Computed values

compound; space group; case; functional; remark; result; observed
Si2GeC; P3m1; -; rSCAN; -; DOS near EF (about ±0.4 eV) 0.195 states/eV per atom; -
CaMg3Te8; R-3; -; SevenNet-0 (machine-learned potential); -; "Hill shear modulus 6.44 GPa; E_VRH 18.23 GPa; frequency of the highest optical mode at Γ in the computed cell 198.1 cm⁻¹; excess enthalpy over a mechanical mixture of Pa-3 MgTe2 and Pa-3 CaTe2 -0.477 meV per atom; VRH Poisson's ratio 0.415; polycrystalline P-wave velocity 2.976 km s⁻¹"; -
cubic barium tin oxide; Pm-3m; -; DFT (LDA); -; "lattice parameter a 4.080 Å; theoretical density 7.434 g/cm³; mean nearest-neighbour (NN) spacing 2.209 Å; average distance from Sn to its 6 nearest neighbors 2.040 Å"; a = 4.117 Å (cubic), density 7.24 g/cm³ (cubic, 298 K)
yttrium bismuth niobium oxide Y2BiNbO7; Imma; -; DFT-PBE; -; cell volume per atom 14.1 Å^3/atom; -
tin monocarbide; P3m1; N replacing C (N_C) (site 1 of 3), site fraction 1/12; PW91; doubtful: it includes the strain energy of another functional's geometry; energy of substitution -0.12 eV; -
Al2SiO5; Cmcm; (001) surface, 9.1 Å film; HSE06@PBE; -; E_vac − E_CBM 2.23 eV; -
CaGaGeH; P3m1; (11-20) surface, 8.3 Å film; HSE06@PBE; -; calculated lowest direct bandgap 1.193 eV; -
epsilon-triiron nitride; -; neutral vacant N site (Va_N), cell size N_atoms = 24; DFT-PBE; -; "average outward relaxation of the first-neighbor shell around the defect -0.045 Å; maximum host-atom displacement 0.047 Å"; -